DFT results

Compound  Space group  Method  Result
Sr2InZrO6  P2_1/c  DFT (r2SCAN)  quadrupole coupling size (In) 23.0 MHz; highest NQR line (In) 3.68 MHz; field gradient Vzz (Zr) 1.07 ×10²¹ V/m²; field gradient's asymmetry (Zr) 0.07; quadrupole coupling size (Zr) 4.54 MHz; highest NQR line (Zr) 1.36 MHz
Y2Ni2Se  R-3m  DFT (r2SCAN)  calculated band gap 0.00 eV
Sc2MnPdC  P4/mmm  DFT (r2SCAN)  absorption of a small sphere in water (400 to 700 nm) 19 μm²/μm³; absorption of a small sphere in water (700 to 1350 nm) 8.6 μm²/μm³
Hf3Pd12In  P4/mmm  DFT (r2SCAN)  states at Fermi level with spin-orbit coupling 0.13 per eV per atom
ScZn3  P6_3/mmc  DFT (r2SCAN)  field gradient Vzz (Sc) 1.35 ×10²¹ V/m²; field gradient's asymmetry (Sc) 0.00; quadrupole coupling size (Sc) 7.20 MHz; highest NQR line (Sc) 1.54 MHz; field gradient Vzz (Zn) 3.20 ×10²¹ V/m²; field gradient's asymmetry (Zn) 0.92
CoAs2O6  P-31m  hybrid DFT (HSE06)  calculated band gap 4.07 eV
KAgBeBr4  P2_1/m  r²SCAN+rVV10  nearest neighbours (Be–Br) 2.17 Å; nearest neighbours (Ag–Br) 2.71 Å; nearest neighbours (K–Br) 3.23 Å
Ba2Au3Sn4As  P-4m2  DFT (r2SCAN)  elastic constant (C11) 85.2 GPa; elastic constant (C12) 49.2 GPa; elastic constant (C13) 49.6 GPa; elastic constant (C33) 91.1 GPa; elastic constant (C44) 27.9 GPa; elastic constant (C66) 18.1 GPa